* RhPd3Cu4 (I4/mmm): MACE-MPA-0 (machine-learned potential) incompressibility 143 GPa
* HfFe4Zr (F-43m): PET-OMat-S (machine-learned potential) incompressibility 117 GPa
* MnAuNiAl (Pmmm): PET-OMat-S (machine-learned potential) (remark: not the ground state) incompressibility 115 GPa
* Lu4NO3 (Pm-3m): r²SCAN incompressibility 170 GPa
* TiAg (Pm-3m): PBEsol incompressibility 126 GPa
* CIN (R3m): LDA incompressibility 17 GPa
* Ti3Mo5 (Im-3m), fixed V3Mo5 cell: SevenNet-l3i5 (machine-learned potential) incompressibility 276 GPa
* NpN (P63/mmc): r²SCAN (remark: doubtful) incompressibility 134 GPa
* ReCo3 (P6_3/mmc): r²SCAN (remark: doubtful) incompressibility 283 GPa
* Ga5PAs3Sb (Imm2): r²SCAN incompressibility 70 GPa
* Cu2Ge3 (P6_3/mmc): PBEsol incompressibility 102 GPa
* Mg3Hg2Te5 (I-4m2): r²SCAN incompressibility 39 GPa
* Cd3Hg2Te5 (Imm2): r²SCAN incompressibility 40 GPa
* VRh2 (I4/mmm), on the lattice of CrRh2: HSE06 incompressibility 327 GPa
* V7Ir (Im-3m): r²SCAN incompressibility 225 GPa
* CdGaBiSe (R3m): PBEsol incompressibility 46 GPa